Simulation summary

crystal, case, functional, remark, result
unsupported 2-cation-layer HfO2 (001) slab cleaved from the monoclinic P21/c phase, H2O coverage of 2 per 26 Å² on each side, r2SCAN+rVV10, not checked against measurements, "mean bond distance from surface OH to its 2 neighbouring cations 2.18 Å; avg. OH Bader charge (at the surface, bound to 2 cations) -0.70 e; ⟨dM–H2O⟩ for 1-coordinate surface H2O 2.32 Å; mean QTAIM charge of surface H2O with 1 nearest-neighbour cation 0.02 e"
"t-Hf0.5Zr0.5O2 (001) slab in vacuum (P42/nmc, 2 cation layers)", "2 H2O adsorbed on each side of the slab per 26 Å² cell, Hf and Zr on alternating planes, indexed to a 3.6 × 3.6 × 5.2 Å bulk cell", r2SCAN+rVV10, "not checked against measurements; the film left that phase as it relaxed, and what it became depends on the search", "mean bond distance from surface OH to its 2 neighbouring cations 2.20 Å; avg. OH Bader charge (at the surface, bound to 2 cations) -0.69 e"